Calculated properties

Hg2SSe (space group P3m1, no. 156) by PBEsol -> mean atomic volume 27.2 Å³ per atom